surface reaction Ti(CH₂)(CH₃)(ad) → Ti(CH₃)(ad) + CH₂(ad) on Si-terminated TiSi₂(021) (C49 phase, axis order a < c < b) by RPBE//rev-vdW-DF2 (remark: this method puts whole depositions too far uphill) -> energy of reaction with all species adsorbed separately 0.02 eV
gas-phase reaction POCl3 + NH3 → POCl2(NH2) + HCl by CCSD(T)//PBE0-D3(BJ) (remark: not checked against measurements) -> molar enthalpy of reaction, Δ_rH_m, at 298 K -26.7 kJ/mol
cubic Al₃Lu in Pm3̄m, vacancy-mediated Al self-diffusion jump, jump vector (0.5, 0, 0.5) in fractional coordinates, jump length 2.94 Å by RPBE + a wind-force scattering model (remark: the same calculation in r2SCAN missed its lab check; its sign is often wrong in transition metals) -> electromigration wind-force coefficient K, Z*_wind × ρ, with j parallel to the jump vector (negative = force in the direction of electron flow) -106 uOhm cm
SiH₄ on the hydroxylated (0001) face of alpha-phase Al₂O₃ bearing 15.3 bridging OH nm⁻², adsorbed without dissociation, 0.73/nm² by RPBE-D3//r2SCAN+rVV10 (remark: not checked against measurements) -> adsorption energy (negative if bound) -0.33 eV
scandium-doped tetragonal ZrO₂ (space group P42/nmc) with Sc on 6.25% of its cation sites and compensating vacancies on 1.56% of its O sites, εxx = εyy = 0% referred to the polar phase's (111) plane, this phase's own lowest-energy orientation, one SQS realization, Zr₃₀Sc₂O₆₃ by r2SCAN meta-GGA (remark: not checked against measurements) -> tr(ε∞)/3 5.03
tetragonal Zr₂Zn in I4/mmm, geometry optimized at the r²SCAN level by HSE06 + Boltzmann transport with a constant relaxation time (remark: the same calculation in r2SCAN missed its lab check on Hall coefficients for a constant mean free path; the lattice has imaginary phonons at 295 K in one or more functionals) -> ordinary low-field Hall coefficient RH for B ∥ a at 295 K (negative for electrons) -3.96 ×10⁻¹⁰ m³/C, RH (ordinary, B → 0, B ∥ c, T = 295 K, negative if electron-like) -2.90 ×10⁻¹⁰ m³/C, direction-averaged ordinary low-field Hall coefficient RH at 295 K (negative for electrons) -3.61 ×10⁻¹⁰ m³/C
amorphous-phase Ga₂O₃, Ga atom (bonded to 6 O; 3.27 Å from the defect) at an O vacancy holding two H (charge +2; as one H on metal and a hydroxyl; the missing O was bonded to 3 Ga; nearest metals Ga at 1.8 Å, Ga at 1.8 Å, Ga at 2.6 Å, Ga at 3.1 Å and Ga at 3.5 Å) by LAK on r2SCAN geometries (remark: such values missed their lab check; a learned potential made the glass) -> ⁷¹Ga quadrupole coupling constant (C_Q) 7.3 MHz
reaction Mo(C6H6)(CO)3* + O* → Mo(cyclo[CCHCHCHCHCH])(CO)3* + OH* on Mo(110) by harmonic transition-state theory on RPBE//rev-vdW-DF2 -> log10(kf/s⁻¹) at 200 °C, per site at unit coverages -11.8, log10(kf/s⁻¹) at 300 °C, per site at unit coverages -7.2, log10(kf/s⁻¹) at 400 °C, per site at unit coverages -3.9, log10 of the reverse rate constant in s⁻¹ at 300 °C, per site at unit coverages 0.2
amorphous Si3N4 with 4.3 NH2 and 4.3 NH per nm², reaction [CHO2]* + Hf(NMe2)4 → NMe2* + [CHO2]Hf(NMe2)3 (Hf(NMe2)4 = tetrakis(dimethylamido)hafnium) at a full inhibitor layer of HCOOH (bound by HCOOH + NH2* → CHO2* + NH3; 4.3 per nm²), 1.16 nm² cell by HSE06-D3(BJ)//r2SCAN+rVV10 (remark: not checked against measurements; its edge-sharing tetrahedra may be unusually reactive; one patch of a glass that a learned potential made; other bonds change too; the slab has a lower form) -> reaction energy to the adsorbed products, relative to the separated reactants -2.01 eV, reaction energy between isolated reactants and isolated products -0.50 eV
densified SiO₂ glass, one Ar atom, closest guest–host pair Ar···O at 2.52 Å, in one cell's bottleneck, bounded by a ring of 8 Si plus 8 O and centred 1.71 Å from the nearest atom of the glass without the guest by rev-vdW-DF2 on r2SCAN+rVV10 geometries (remark: not checked against measurements; the glass is a bond-switching model) -> activation energy for permeation, from the gas phase to the top of the easiest path through the glass 2.26 eV, diffusion energy barrier ΔE_diff (top of the easiest pathway through the glass, with the lowest-energy site as zero) 2.31 eV
the transition state of the gas-phase ligand exchange Pt(acac)2 + AlH(CH3)2 → PtH(acac) + Al(acac)(CH3)2, singlet path; acac: acetylacetonate by ωB97X-D3(BJ) -> imaginary frequency magnitude 271 cm^-1, net Hirshfeld charge on the first reactant moiety 0.27 e
bixbyite In₂O₃ in Ia3̄, Si_In, In(S₆) site, q = +1, without phonon-carrier scattering, n_def = 1e20 cm⁻³ by PBEsol (partly with r2SCAN force constants) + T-matrix and Boltzmann transport (remark: the same calculation in r2SCAN missed its lab check on dopants that give free carriers; the defect's scattering is probably a little low) -> mean phonon scattering rate at 0.5 THz due solely to defect-induced IFC changes 0.0085 ns⁻¹, mean phonon scattering rate at 1 THz due solely to defect-induced IFC changes 0.13 ns⁻¹, mean phonon scattering rate at 1.5 THz due solely to defect-induced IFC changes 0.74 ns⁻¹, mean phonon scattering rate at 2 THz due solely to defect-induced IFC changes 3.0 ns⁻¹, mean phonon scattering rate at 3 THz due solely to defect-induced IFC changes 27 ns⁻¹, mean phonon scattering rate at 4 THz due solely to defect-induced IFC changes 44 ns⁻¹
bare wurtzite ZnO(10-10), surface Zn atom (bonded to 3 O, and to N of the adsorbate; 0.2 Å above the adsorbate-free surface's top heavy atom) beside the adsorbed product of the step SiMe3(NMe2) → SiMe3* + NMe2*, coverage 0.75 per nm² by r2SCAN ΔSCF on r2SCAN+rVV10 geometries (remark: its lab check passed, but had no case like this; its calibration, in a metal, may not carry over; the product may have lower forms) -> Zn 2p3/2 BE (vs. E_vac of the adsorbate-free surface, one-point calibration to experiment) 1026.90 eV
monoclinic HfO2 in P21/c, interstitial F next to interstitial H, net spin 1 μB at charge -1 and 0 μB at charge -2, in a metastable form at charge -1 by HSE06 hybrid DFT (remark: one charge is never the lowest (negative U); the pair isn't bound at some charges) -> ΔQ (-1/-2) 3.39 amu^½ Å, ΔR_max between charge states -1 and -2 0.43 Å
o-HfO₂(100) on a-Al₂O₃, Al atom (bonded to 5 O at 1.81 to 1.97 Å; 2.3 Å into the amorphous Al2O3 from the interface) in a stack by r2SCAN ΔSCF on HSE06 geometries (remark: atoms' shifts narrowly missed their lab check; one small model of the interface; the frozen core made Al's shifts 12% off in test molecules) -> Al 2p core-electron binding energy shift (ΔCEBE), with the a-Al₂O₃ interior average set to zero 0.55 eV
4-layer stack of InSe in AbbA BccB CaaC AccA stacking, site letters run upward through the stack, cations lowercase and anions uppercase by rev-vdW-DF2 with spin-orbit coupling (remark: not checked against measurements) -> electrostatic potential offset of layer 2 relative to layer 1 (averaged over each layer's atoms, layers labelled from the bottom) 12.5 mV, electrostatic potential offset of layer 3 relative to layer 2 (averaged over each layer's atoms, layers labelled from the bottom) -9.7 mV, electrostatic potential offset of layer 4 relative to layer 3 (averaged over each layer's atoms, layers labelled from the bottom) -19.2 mV